Calculated properties

formula, symmetry, system, method, remark, result
Ti(cyclo[CCHCHCHCHCH])(C6H6) adsorbed on Si-terminated C54-TiSi2(111) precovered with 15.4 Si per nm², -, 1.82 nm² cell, optB88-vdW//rev-vdW-DF2, the same calculation in rev-vdW-DF2 missed its lab check on clean surfaces; the surface itself rearranges; the layer rearranges into a lower form than its reference; the layer is metastable; it binds differently on the clean surface, ΔE_ads relative to the clean surface (positive = weaker adsorption) -1.07 eV
the aqueous cleavage of the Ti-O bond of Ti(OH)2F-OTi(OH)3 (a cluster model of TiO2) by HF2⁻, -, "3 further explicit waters, etchant at 1 mol/L, a path on which the metal first binds the new group", ωB97M-V/SMD//B3LYP-D4, "this method missed its lab check; the metal has fewer neighbors than in many solids, so may react far more easily than its film; the metal may hold too few waters; ωB97M-V's barriers on metals are below measured ones; forms with a further bridge, which can be much lower, were left out", "gas-phase electronic energy term in the Gibbs free energy barrier ΔG‡ at 25 °C 39.3 kJ/mol; solvation part of ΔG_act (continuum model, T = 25 °C) 25.4 kJ/mol; ΔZPVE term in ΔG‡ (25 °C) -3.4 kJ/mol; finite-temperature enthalpy correction to the Gibbs free energy barrier (without ZPVE) at 25 °C -2.1 kJ/mol; entropy term (-TΔS) of the free energy barrier at 25 °C 3.0 kJ/mol"
zincblende BP, -, "Cr_B, neutral, 3 unpaired electrons", PBEsol (partly with r2SCAN force constants) + T-matrix and Boltzmann transport, "the same calculation in r2SCAN missed its lab check; leaves out scattering by the defect's spin or reorientation; rough, as its electronic state depends on the k-points; sensitive to a small gap between the defect's levels", lattice thermal conductivity at 300 K for a defect concentration of 1 × 10¹⁷ cm⁻³ 485 W/m-K; lattice component of the thermal conductivity at 300 K with 1 × 10¹⁸ defects per cm³ 435 W/m-K; 300 K lattice thermal conductivity at a defect density of 1E19 cm-3 267 W/m-K; lattice thermal conductivity at 300 K for a defect concentration of 1 × 10²⁰ cm⁻³ 89.4 W/m-K
[GeF₅(H₂O)]- in aqueous media, -, "octahedral, singlet", B3LYP-D4/C-PCM with no outer waters, -, largest harmonic wavenumber 3787 cm-1
thermal ALD of Ir on Ir(111) using IrH(PF₃)₄ and N₂H₄, -, "doses: 10 Pa for 2 s then 100 Pa for 10 s, with 5 s purges", a mean-field microkinetic model on RPBE//rev-vdW-DF2 (worse than guessing on published processes), "this model missed its lab check; no growth of Ir; that may be false, as this functional puts deposition too far uphill", net Ir loading per cycle at T = 100 °C 0.00 atoms/nm²; net Ir loading per cycle at T = 200 °C 0.00 atoms/nm²; net Ir loading per cycle at T = 300 °C 0.00 atoms/nm²; net Ir loading per cycle at T = 400 °C 0.00 atoms/nm²
amorphous TiO2, -, "one H2 molecule, at one cell's bottleneck, in a ring of 5 Ti and 5 O atoms, centred 1.83 Å from the nearest atom of the undisturbed glass, closest contact H to O 1.97 Å", r2SCAN+rVV10, "a learned potential made the glass; for the intact gas, which may also react with the glass", length of the activated jump 2.6 Å; Δr_max of the glass atoms (initial to final state of the jump) 0.6 Å; single-hop migration barrier from the shallower site (coarser settings) 0.08 eV; ΔE‡ for that one hop from the deeper to the shallower site (coarser settings) 1.25 eV
cubic PdAl, P2₁3, "migration of a lattice Al atom into a neighboring V_Al site, 3.01 Å jump with fractional vector -0.19, 0.31, 0.5", PBEsol + a wind-force scattering model, the same calculation in r2SCAN missed its lab check; its sign is often wrong in transition metals, "K (= Z*w·ρ, j ∥ jump direction, negative along the electron flow) -76 micro-ohm cm"
a shorted capacitor of polar (Pca21) ZrO2 (111) between Si-ended NiSi2(111) electrodes, -, "6 cation planes thick, fluorite-type NiSi2 strained to fit the film, abrupt single-domain model, polarization counted from cubic fluorite", LDA on r2SCAN+rVV10 geometries, the same calculation in r2SCAN+rVV10 missed its lab check; the electrode is strained by up to 5.6%; includes any change in the interface's bonding, change in electron Schottky barrier height on polarization reversal (P away from minus toward the electrode) -0.35 eV